DFT results

B$_{\mathrm{i}}$ in aluminum (Al) (Fm-3m, No. 225) was studied in RPBE (remark: not checked against measurements), where its site energy of B relative to its most favourable site, E$_f$ − E$_f$,min equals 0.00 eV.
Within RPBE, B$_{\mathrm{i}}$ in zirconium disilicide (ZrSi$_2$) (Cmcm, No. 63) (remark: not checked against measurements) is found to have a formation energy above that of the most favorable B site, at the Zr-rich extreme where the formation energy of a native defect falls to zero of 2.87 eV, a formation energy above that of the most favorable B site, at the Si-rich extreme where the formation energy of a native defect falls to zero of 1.39 eV and a relative formation energy of B (most stable site = 0) at chemical potentials midway between the two limits of 2.13 eV.
Within r2SCAN, B$_{\mathrm{i}}$ in dinickel silicide (Ni$_2$Si) (Pnma, No. 62) (remark: not checked against measurements) is found to have a formation energy above that of the most favorable B site, at the Ni-rich extreme where the formation energy of a native defect falls to zero of 2.51 eV, a formation energy above that of the most favorable B site, at the Si-rich extreme where the formation energy of a native defect falls to zero of 0.64 eV and a relative formation energy of B (most stable site = 0) at chemical potentials midway between the two limits of 1.39 eV.
Interstitial B in Au (Fm-3m) was studied in r2SCAN (remark: not checked against measurements), where its site energy of B relative to its most favourable site, E$_f$ − E$_f$,min equals 0.00 eV.